formula; space group; system; method; calculated bandgap [eV]; measured
Ge3CO8; C2; -; HSE06@PBE; 5.4; -
Sb2SSeTe; -; 2D form, biaxial strain ε_∥ = +1.5%; GGA-PBE; 0.7; -
GaIn5N6; P3m1; -; HSE; 0.9; -
ZrNbSi2; Pmmm; P = 5 GPa; LDA (VWN); 0.0; -
A15 V3Pb; Pm-3n; -0.8% uniaxial strain along [111]; GGA-PBE; 0.0; unstrained V3Pb (A15, Pm-3n): band gap 0 eV (a metal, no gap)
K2Se; Fm-3m; keeping the Rb2Se lattice; GW (G0W0@PBE); 3.3; -
Zn5S4Se; I-4m2; under biaxial strain of +2.4% in the (001) plane; mBJ; 3.4; -
WMoTe4; Pmn21; under biaxial strain of +0.5% in the (001) plane; PBE+D3(BJ); 0.0; -